Computed values

| compound | symmetry | case | method | remark | result |
|---|---|---|---|---|---|
| TaN(001)/a-SiO<sub>2</sub>/TaN(001) (+4.0 O/nm²) | - | O atom (bonded to 1 Si at 1.65 Å and 1 Ta at 1.92 Å with an angle of 156°; 2.2 Å into the amorphous SiO2 from the electrode's outer plane) in a stack | LAK ΔSCF on r2SCAN geometries | atoms' shifts narrowly missed their lab check; one small model of the interface; the shift's zero is unsure by a few tenths of an eV | core-level shift (CLS) of O 1s from its mean binding energy in amorphous SiO<sub>2</sub> between 3 and 5.5 Å from the metal -1.37 eV |
| aqueous oxidation of the Ge-Ge bond of GeH2(GeH3)-GeH3 (a cluster model of germanium) by H2O2 with NH3 | - | microsolvated by 3 additional waters, 1 M etchant with its components preassociated, oxidation in a single step | ωB97M-V/SMD//B3LYP-D4 | this method missed its lab check | ΔG(separated reactants → reactant complex) at 25 °C 24.0 kJ/mol; ΔG(separated reactants → product complex) at 25 °C -319.7 kJ/mol |
| MgO | - | nitrogen-on-oxygen substitution, defect charge +2, electron spin 1/2, point symmetry close to C_2v | PBEsol on HSE06 geometries | this charge is never the stable one | summed spin population Σρ(Mg) 0.05 electrons; summed spin population Σρ(N) 0.64 electrons; summed spin population Σρ(O) 0.31 electrons |
| the reaction SiClF3* → SiClF2* + F* on Si-terminated tetragonal MoSi2(112) | - | - | rev-vdW-DF2 | not checked against measurements | reaction energy E<sub>rxn</sub>, non-interacting separate adsorbates -1.02 eV |
| Os(0001)/Rh(111) interface (hcp/fcc) | - | from bottom to top, strain no more than 0.9%, close-packed rows aligned | r2SCAN + Landauer transport | this method missed its lab check; an idealized interface; it has moments that may be an artifact | specific resistance 0.464 fΩ m²; mean reflection coefficient for electrons arriving from the bottom Os layer 33.0 %; mean electron reflectance for downward incidence from the upper Rh 56.0 %; conductance per area from the Landauer formula 0.9593 ×10¹⁵ S/m² |
| monoclinic HfO2 | P21/c | interstitial Ru, net spin 1 μB at charge +3 and 2 μB at charge +2 | hybrid DFT (HSE06) | the spin is unsure | (2+/3+) thermodynamic transition level above the valence band edge 1.82 eV; (2+/3+) thermodynamic transition level below the conduction band edge 3.90 eV |
| β-Si<sub>3</sub>N<sub>4</sub> | - | platinum-on-silicon substitution, N↑ − N↓ equivalent to 1 μB at q = -1 and 0 μB at q = -2 | HISS | the spin is unsure; such values missed their lab check | PL FWHM (0 K, electron capture, initial charge -1) 0.47 eV; free-to-bound emission linewidth at 0 K (hole capture in charge state -2) 0.50 eV |
| Mo substituting for Ni at the Σ3 (112)[1-10] symmetric tilt grain boundary in CsCl-type NiAl | - | areal solute density 2.49 atoms/nm² | DFT (r2SCAN) | - | closest Mo-Al approach 2.50 Å; closest Mo-Ni approach 2.82 Å; Bader charge q<sub>B</sub> of the Mo impurity -2.46 e; Δδ<sub>n</sub> (normal expansion, relative to clean GB) 0.12 Å |
| aqueous cleavage of the Si-O bond of Si(C(CH3)3)(OH)2-OSiH3 (a cluster model of a low-k film or a silane's monolayer) by F⁻ | - | 3 additional explicit water molecules, 1 M etchant, associative mechanism | ωB97M-V/C-PCM//B3LYP-D4 | this method missed its lab check | ΔG(separated reactants → reactant complex) at 25 °C 14.6 kJ/mol; Gibbs energy of activation Δ‡G for TS1 measured from the isolated reactants (formation of the Si-F bond, 25 °C) 62.9 kJ/mol; relative Gibbs energy of the intermediate adduct (25 °C, separated reactants taken as zero) 44.9 kJ/mol; Gibbs free energy of TS2 (Si–O bond cleavage) relative to the separated reactants at 25 °C 80.5 kJ/mol; ΔG(separated reactants → product complex) at 25 °C 29.5 kJ/mol |
| gas-phase reaction MgH2 → MgH + H | - | - | a collision-limit estimate on PBE0-D3(BJ) | not checked against measurements | log10 of an upper bound on the high-pressure rate constant in s⁻¹ at 200 °C -13.9; log10 of an upper bound on the high-pressure rate constant in s⁻¹ at 300 °C -8.6; log10 of an upper bound on the high-pressure rate constant in s⁻¹ at 400 °C -4.8 |
| CH<sub>2</sub>CCHCCH/PtSi(011), Si-terminated, axes b < a < c | - | - | rev-vdW-DF2 | this method missed its lab check on binding energies | ΔG<sub>ads</sub> (harmonic approximation, 200 °C, 10 Pa) -1.84 eV; ΔG<sub>ads</sub> (harmonic approximation, 300 °C, 10 Pa) -1.54 eV; ΔG<sub>ads</sub> (harmonic approximation, 400 °C, 10 Pa) -1.25 eV |
| Si | - | selenium at a substitutional site, charge +1, spin 1/2, about Td symmetry, nucleus: Si with 4 Si at 2.36 Å, 5.83 Å from the atom with the most spin, mean of 12 alike | DD-PBE0 on HSE06 geometries | the isotropic part lacks core polarization | A<sub>iso</sub>(²⁹Si) -13.0 MHz; anisotropic HF interaction constant b for ²⁹Si (defined by A∥ = a + 2b) -0.40 MHz |
| GaN with 8.33% cation-site Gd doping in the layered-hexagonal (h-BN-type) phase, layers held planar | - | stress-free, Ga<sub>44</sub>Gd<sub>4</sub>N<sub>48</sub> SQS supercell, one configuration | DFT-LDA | not checked against measurements | E − E<sub>wz</sub> 413.0 meV per formula unit |
| ScAl<sub>7</sub>N<sub>8</sub> | Cm | iron-on-scandium substitution, ordered phase of the alloy | r2SCAN with HSE06 band edges | less sure for a partly filled d or f shell; the host's gap may be too narrow; this method missed its lab check | (+/2+) thermodynamic transition level above the valence band edge 0.66 eV; (+/2+) thermodynamic transition level below the conduction band edge 4.69 eV; (0/+) thermodynamic transition level above the valence band edge 1.19 eV; (0/+) thermodynamic transition level below the conduction band edge 4.16 eV; (−/0) thermodynamic transition level above the valence band edge 3.92 eV; (−/0) thermodynamic transition level below the conduction band edge 1.43 eV |
| the reaction acac* + H2O* → Hacac* + OH* on Rh(111) | - | Hacac: acetylacetone (enol), acac: acetylacetonate | rev-vdW-DF2 | the saddle is mainly another motion than the bond's breaking | r(O···H) of the scissile bond in the transition structure 1.45 Å; O–H distance in the transition state, forming bond 1.05 Å; transition-state imaginary-mode wavenumber with immobile slab atoms, sign dropped 74 1/cm; net atomic Bader charges summed over the adsorbate in the transition state -0.81 e; E<sub>ZPE</sub>(TS) − E<sub>ZPE</sub>(IS) 0.00 eV |
| gas-phase reaction SiH3(NEt2) → SiH2 + HNEt2 | - | - | r2SCAN-D4//PBE0-D3(BJ) | not checked against measurements | reaction enthalpy change, ΔH<sub>rxn</sub> (298 K) 282.0 kJ/mol |